PET-OMat-S (machine-learned potential) run on CrMoTi (Imma, no. 74) finished: lowest zone-center optical phonon frequency (negative if imaginary) = 153.8 1/cm
r2SCAN meta-GGA run on copper metavanadate (CuV2O6) (P-1, no. 2), +1% uniaxial deformation along [001], cell otherwise fixed finished: lowest zone-center optical phonon frequency (negative if imaginary) = 104.5 1/cm
PET-OMat-S+D3(BJ) (machine-learned potential) run on MgTaVO2F8 (Cm) finished: lowest zone-center optical phonon frequency (negative if imaginary) = 52.69 1/cm
r2SCAN meta-GGA run on Cu2HfRb2S4 (C222, no. 21), under uniaxial strain of +1.5% in the [001] direction finished: lowest zone-center optical phonon frequency (negative if imaginary) = 52.53 1/cm
DFT (PBEsol) run on ordered Si0.4Ge0.6 (R3m, no. 160) finished: lowest zone-center optical phonon frequency (negative if imaginary) = 51.17 1/cm, average lattice thermal conductivity at 300 K = 44.41 W m-1 K-1, lattice thermal conductivity perpendicular to the c axis at 300 K = 51.33 W m-1 K-1, average lattice thermal conductivity of the isotopically pure crystal at 300 K = 51.44 W m-1 K-1
PET-MAD-S 1.6+D3(BJ) (machine-learned potential) run on CaPZn (C2/m, no. 12), +3% uniaxial deformation along [010], cell otherwise fixed finished: lowest zone-center optical phonon frequency (negative if imaginary) = 109.6 1/cm
DFT (PBEsol) run on Ga6AlN7 (I-4m2) finished: lowest zone-center optical phonon frequency (negative if imaginary) = 98.14 1/cm, mean electronic dielectric constant ε_∞ = 5.758, average lattice thermal conductivity at 300 K = 109.8 W m-1 K-1, lattice thermal conductivity perpendicular to the c axis at 300 K = 129.4 W m-1 K-1, average lattice thermal conductivity of the isotopically pure crystal at 300 K = 125.8 W m-1 K-1, directionally averaged long-wavelength refractive index = 2.400
DFT (PBEsol) run on B3 zinc oxide, under uniaxial strain of -1.2% in the [001] direction finished: lowest zone-center optical phonon frequency (negative if imaginary) = 381.0 1/cm
DFT (PBEsol) run on BaCsP (P4/nmm, no. 129) finished: lowest zone-center optical phonon frequency (negative if imaginary) = 35.51 1/cm
HSE06 hybrid DFT run on AlCoRuZr (F-43m, no. 216) finished: lowest zone-center optical phonon frequency (negative if imaginary) = 240.1 1/cm
DFT-LDA run on rock-salt TiC (Fm-3m), +1.5% uniaxial strain along [001] finished: lowest zone-center optical phonon frequency (negative if imaginary) = 514.9 1/cm
r2SCAN+D3(BJ)-ATM run on CdCN2 (R-3m), -0.5% biaxial strain in the (0001) plane finished: lowest zone-center optical phonon frequency (negative if imaginary) = 201.8 1/cm, mean electronic dielectric constant ε_∞ = 4.158, directionally averaged long-wavelength refractive index = 2.039, birefringence n_∥ − n_⊥ relative to the optic axis = 0.655
DFT (PBEsol) run on VGe2 (Fddd) finished: lowest zone-center optical phonon frequency (negative if imaginary) = 97.01 1/cm
DFT (PBEsol) run on Ga6MgSc (P4/mmm, no. 123) finished: lowest zone-center optical phonon frequency (negative if imaginary) = 68.55 1/cm, basal-plane ρ_e-ph at 300 K = 15.04 μΩ cm, e-ph resistivity at 300 K (I ∥ c) = 16.00 μΩ cm, e-ph coupling constant = 0.686, conduction-electron mean free path at 300 K = 6.150 nm
DFT (PBEsol) run on C2NbV (P-6m2, no. 187) finished: lowest zone-center optical phonon frequency (negative if imaginary) = 282.9 1/cm, basal-plane ρ_e-ph at 300 K = 41.46 μΩ cm, e-ph resistivity at 300 K (I ∥ c) = 13.61 μΩ cm, e-ph coupling constant = 1.147, conduction-electron mean free path at 300 K = 4.090 nm
r2SCAN meta-GGA run on ordered AlSb0.5As0.5 (P4/mmm, no. 123), under uniaxial strain of +2.4% in the [110] direction finished: lowest zone-center optical phonon frequency (negative if imaginary) = -123.6 1/cm
DFT (PBEsol) run on Pd3Cu (Pm-3m) finished: lowest zone-center optical phonon frequency (negative if imaginary) = 154.9 1/cm, e-ph coupling constant = 0.265, conduction-electron mean free path at 300 K = 17.21 nm
SevenNet-l3i5 (machine-learned potential) run on Hg5SSeTe3 (R3m, no. 160), +2% uniaxial deformation along [0001], cell otherwise fixed finished: lowest zone-center optical phonon frequency (negative if imaginary) = 14.84 1/cm
r2SCAN+rVV10 run on Bi2SSeTe (P2/m, no. 10) finished: lowest zone-center optical phonon frequency (negative if imaginary) = 37.34 1/cm
DFT (PBEsol) run on AsNOTh2 (P3m1, no. 156), (0001) in-plane biaxial strain of +1% finished: lowest zone-center optical phonon frequency (negative if imaginary) = 92.00 1/cm
HSE06 hybrid DFT run on La2O6VZn (R-3, no. 148) finished: lowest zone-center optical phonon frequency (negative if imaginary) = -242.6 1/cm
PET-OMAD-S+D3(BJ) (machine-learned potential) run on NaLiGa2Te4 (I-4) finished: lowest zone-center optical phonon frequency (negative if imaginary) = 17.45 1/cm
MACE-MPA-0 (machine-learned potential) run on AgCoCuTi (F-43m, no. 216) finished: lowest zone-center optical phonon frequency (negative if imaginary) = 123.8 1/cm
DFT-LDA run on CoSi2Zr (R-3m, no. 166) finished: lowest zone-center optical phonon frequency (negative if imaginary) = 193.4 1/cm
HSE06 hybrid DFT run on PtRhYZn (F-43m, no. 216) finished: lowest zone-center optical phonon frequency (negative if imaginary) = 112.9 1/cm
r2SCAN meta-GGA run on Ru3W (P4/mmm, no. 123) finished: lowest zone-center optical phonon frequency (negative if imaginary) = 100.1 1/cm
PET-OMat-S (machine-learned potential) run on NiPdTi5V (Pmm2, no. 25) finished: lowest zone-center optical phonon frequency (negative if imaginary) = 135.7 1/cm
PET-OMat-S (machine-learned potential) run on Ba2Rh2Zn (Immm) finished: lowest zone-center optical phonon frequency (negative if imaginary) = 58.93 1/cm
PET-MAD-S 1.6 (machine-learned potential) run on As5Ga4In2Sb (P3m1, no. 156) (remark: metallic, and in good metals electrons carry most of the heat; the lattice part leaves out scattering by electrons, so may be too high) finished: lowest zone-center optical phonon frequency (negative if imaginary) = 27.19 1/cm, average lattice thermal conductivity at 300 K = 9.588 W m-1 K-1, lattice thermal conductivity perpendicular to the c axis at 300 K = 11.67 W m-1 K-1, c-axis lattice thermal conductivity at 300 K = 5.430 W m-1 K-1, average lattice thermal conductivity of the isotopically pure crystal at 300 K = 9.716 W m-1 K-1
DFT (PBEsol) run on CrNi2 (Immm), on the lattice of MoNi2 finished: lowest zone-center optical phonon frequency (negative if imaginary) = 155.8 1/cm
rVV10 run on MoS5Se3V3 (P3m1, no. 156), at the lattice parameters of W3MoS5Se3 finished: lowest zone-center optical phonon frequency (negative if imaginary) = 14.38 1/cm
PET-OMat-S (machine-learned potential) run on Cd2ZnSe2Te (I-4m2) finished: lowest zone-center optical phonon frequency (negative if imaginary) = 34.35 1/cm